Calculated properties

Crystal & Space group & Method & Bulk modulus B [GPa] & experimental value \\
\hline
Mg(NO$_3$)$_2$ (magnesium nitrate) & Pa$\bar{3}$ & r2SCAN & 42 & - \\
CoNi$_2$AlSi$_5$ & C2/c & r2SCAN & 174 & - \\
AgCdZnGaS$_4$ & I$\bar{4}$ & r²SCAN+rVV10 & 72 & - \\
GeSi$_2$As$_3$ & C2/m & r2SCAN & 24 & - \\
ZrMo$_2$O$_8$ (zirconium molybdate) & C2/c & r²SCAN+rVV10 & 106 & ZrMo2O8 (α, P-31c): bulk modulus 17 GPa \\
MnAlSiO5 & Pnnm & r²SCAN+U & 135 & - \\
La$_2$H$_4$Se & R$\bar{3}$m & r2SCAN & 72 & - \\
Ca$_2$Cu$_2$Ga & Immm & r2SCAN & 55 & - \\
Gd7Ni2Te2 & Imm2 & r²SCAN+rVV10 & 61 & - \\
Tl$_2$MoF$_5$ & C2/c & r²SCAN+U & 31 & - \\
Sr$_7$Au$_5$ & C2/m & r2SCAN & 28 & - \\
GdB$_3$O$_6$ (gadolinium metaborate) & C2/c & r2SCAN & 133 & - \\
TbMgGa$_3$ & Cmcm & r2SCAN & 70 & - \\
Ca$_3$MgTe$_4$ & Cmmm & r²SCAN+rVV10 & 44 & - \\
Hf$_5$Sn$_3$ & P6$_3$/mcm & r2SCAN & 121 & - \\
GaAl$_2$Sb$_3$ & Cc & r2SCAN & 55 & - \\